Computed values

At the PBE level, AsTaO<sub>4</sub> (Cmmm) shows a ΔE<sub>f</sub> of -1.98 eV atom⁻¹. At the PBE level, indium monosulfide (InS) (I4/mcm) (remark: doubtful: it includes the strain energy of another functional's geometry) shows a ΔE<sub>f</sub> of -0.44 eV atom⁻¹. In the lab, InS (Pnnm) shows a formation enthalpy of -33 kcal/mol (298 K). At the PET-OMat-S (machine-learned potential) level, AuCuSnBi (Pmm2) shows a ΔE<sub>f</sub> of -0.01 eV atom⁻¹. At the PBE+D3(BJ) level, Cd<sub>2</sub>Zn<sub>2</sub>S<sub>3</sub>Te (P3m1) shows a ΔE<sub>f</sub> of -0.57 eV atom⁻¹. According to PET-OMat-S (machine-learned potential), HfSnS2Se2 (C2) has a ΔE<sub>f</sub> of -0.71 eV atom⁻¹. According to r2SCAN, Ti3AlSi (Pm-3m) has a ΔE<sub>f</sub> of 0.11 eV atom⁻¹. According to PBE, cobalt platinum germanide (CoPt<sub>5</sub>Ge<sub>5</sub>) (P2<sub>1</sub>/m) has a ΔE<sub>f</sub> of -0.38 eV atom⁻¹. According to PBE+D3(BJ), Ge3Si3N8 (C2) (remark: doubtful: it includes the strain energy of another functional's geometry) has a ΔE<sub>f</sub> of -0.58 eV atom⁻¹. At the PET-OMAD-S (machine-learned potential) level, silver chloride (Ag<sub>2</sub>Cl<sub>3</sub>) (R-3c) shows a ΔE<sub>f</sub> of -0.42 eV atom⁻¹. At the RPBE level, ordered Hf<sub>0.5</sub>Ti<sub>0.5</sub>N (P-6m2) (remark: doubtful: it includes the strain energy of another functional's geometry) shows a ΔE<sub>f</sub> of -1.41 eV atom⁻¹. According to vdW-DF-cx, an isolated sheet of lead iodide (PbI<sub>2</sub>) has a ΔE<sub>f</sub> of -0.98 eV atom⁻¹. According to r2SCAN, GeSiCSn (R3m) (remark: doubtful: it includes the strain energy of another functional's geometry) has a ΔE<sub>f</sub> of 0.27 eV atom⁻¹. At the PBE level, Ir2WTiO8 (Pm) shows a ΔE<sub>f</sub> of -1.62 eV atom⁻¹. According to PBE, niobium tantalum vanadium oxide (Nb<sub>2</sub>TaVO<sub>8</sub>) (Cmm2) (remark: not the ground state; doubtful: it includes the strain energy of another functional's geometry) has a ΔE<sub>f</sub> of -2.48 eV atom⁻¹. At the r2SCAN level, In<sub>8</sub>WSSe<sub>6</sub> (P3m1) (remark: doubtful: it includes the strain energy of another functional's geometry) shows a ΔE<sub>f</sub> of -0.33 eV atom⁻¹. At the MACE-MPA-0 (machine-learned potential) level, KAlSn2O6 (P4/mmm) shows a ΔE<sub>f</sub> of -1.47 eV atom⁻¹.